| Formula | Symmetry | System | Method | Remark | Result |
|---|---|---|---|---|---|
| dried non-crystalline SiO2 with strained, surface-exposed Si and free OH at an areal density of 1.4 nm⁻² | - | C atom (bonded to H and 2 N) of intact adsorbed imidazole, areal coverage of 0.69 per square nanometer | PBEsol ΔSCF on r²SCAN+rVV10 geometries | its lab check passed, but had no case like this; one small patch, and a learned potential made the glass; the surface is metastable, as it has a lower form | C 1s XPS binding energy referred to the vacuum level of the surface before adsorption and calibrated to a single measured peak 293.69 eV |
| silicon (Si) | - | Sn_Si–Pt_Si, spin state with total moment 1 μB for defect charge +1 and 0 μB for defect charge 0 | DD-r²SCAN | the spin is unsure; from an extrapolated curve; such barriers missed their lab check, and real ones can be far lower | hole capture barrier Eb (classical, CCD, initial charge state q = 0) 0.11 eV |
| amorphous InGaZnO4 | - | O atom (bonded to 1 In, 1 Ga and 1 Zn; 2.76 Å from the defect) at an O vacancy holding one H (charge -1; as H on metal; the missing O was bonded to 1 Ga and 2 Zn; nearest metals Ga at 1.7 Å, Zn at 1.9 Å, Zn at 2.1 Å, Ga at 3.2 Å and Ga at 3.6 Å) | LAK on r²SCAN geometries | such values missed their lab check; a learned potential made the glass; it may ionize in a larger cell; metals trap two of the electrons, and in HSE06 such forms are almost never as stable as charge +1 | ¹⁷O quadrupole coupling constant (C_Q) 4.90 MHz |
| adlayer of tmeda on Si-terminated CoSi2(111) | - | 1.49 nm² cell, tmeda: tetramethylethylenediamine | RPBE//rev-vdW-DF2 | not checked against measurements; lies above a mixture of thinner and denser layers in rev-vdW-DF2 | average chemisorption or physisorption energy per adsorbate at 2.0 per nm², negative if bound 0.01 eV |
| Mo4 cluster on defective freestanding 1L-MoS2, with 1 of every 16 top-face S atoms missing | - | prior to any reaction with the substrate | HSE06+D3(BJ)//r²SCAN+rVV10 | the same calculation in r2SCAN+rVV10 missed its lab check; rests on an intact structure that is metastable against reacting with the surface; the flat form isn't level | energy of the heaped or upright form less the flat-lying form -0.24 eV |
| clean Ru(0001) surface | - | reaction Hf(NMe2)4 → C8H23HfN4* + H* (by C-H scission; Hf(NMe2)4 = tetrakis(dimethylamido)hafnium) at a full inhibitor layer of methanesulfonic acid (bound by MeSO3H → CH3SO3* + ½ H2; 5.7 per nm²), 10 Pa gas pressure, 1.57 nm² cell | transition-state theory on rev-vdW-DF2//r²SCAN+rVV10 | not checked against measurements; an inhibitor lifts off the surface, over an unknown barrier; includes a rearrangement of the surface; the inhibitors move aside, over an unknown barrier; with estimated vibrations | Arrhenius activation energy of the surface reaction starting from the adsorbed state at 250 °C 0.61 eV; log10 of the surface reaction rate constant relative to the adsorbed state, k in s⁻¹, T = 250 °C 2.8; decadic logarithm of the reaction probability per incident molecule at 250 °C -11.9 |
| YIr2Si2 | I4/mmm | - | r²SCAN+SOC + Boltzmann transport | the same calculation in r2SCAN missed its lab check | ρph along the a axis at 295 K 26.4 micro-ohm cm; electrical resistivity due to phonon scattering at 295 K, current along c 11.8 micro-ohm cm; directionally averaged electron-phonon resistivity at 295 K 18.7 micro-ohm cm |
| two-step (AB) thermal ALD of Rh on single-crystal Rh(111), A = Rh(CH2CHCH2)3, B = H2O2 | - | doses: 10 Pa for 2 s then 100 Pa for 10 s, with 5 s purges | a mean-field microkinetic model on optB88-vdW//rev-vdW-DF2 (worse than guessing on published processes) | this model missed its lab check; depends on steps whose barriers are unknown; the model has no sink for the precursor's carbon, so any that stays limits growth; self-limited growth | net number of Rh atoms deposited per unit area per cycle at 200 °C 1.5 atoms/nm²; net number of Rh atoms deposited per unit area per cycle at 300 °C 1.6 atoms/nm²; net number of Rh atoms deposited per unit area per cycle at 400 °C 1.9 atoms/nm² |
| amorphous InGaZnO_x (In/Ga/Zn molar ratio 1/1/4) | - | O atom (bonded to 4 Zn; 3.24 Å from the defect) at an O vacancy (charge 0; the missing O was bonded to 4 Zn; nearest metals Zn at 1.7 Å, Zn at 1.8 Å, Zn at 2.0 Å, Zn at 2.1 Å and Zn at 2.8 Å) | DFT (r2SCAN) | such values missed their lab check; a learned potential made the glass | ¹⁷O quadrupole coupling constant (C_Q) -1.48 MHz; ηQ 0.20 |
| PH adsorbed on Si-terminated PtSi(011) (axes b < a < c) | - | - | RPBE//rev-vdW-DF2 | the same calculation in rev-vdW-DF2 missed its lab check | E_f (vs. PH3(g), H2(g)) -0.20 eV |
| hydrogen interstitial defect in a-Ga-Zn-O, Ga/Zn = 2/1 | - | +1 charge state, Ga–OH–Zn hydroxyl, d(Ga–O) = 1.88 Å, d(Zn–O) = 1.90 Å, d(H···O) = 1.62 Å to the next O | DFT (r2SCAN) | a learned potential made the glass; this method's wavenumbers just missed their lab check | O-H stretching frequency in the harmonic approximation 3179 cm^-1; interatomic distance of the O–H bond 0.989 Å; H Bader charge 0.64 e |
| dissociation of adsorbed SiCl3OH into adsorbed SiCl3 and adsorbed OH on the Ru/Si-terminated (110) surface of CsCl-type RuSi | - | - | RPBE//rev-vdW-DF2 | not checked against measurements | ΔrE for separately adsorbed species -0.41 eV |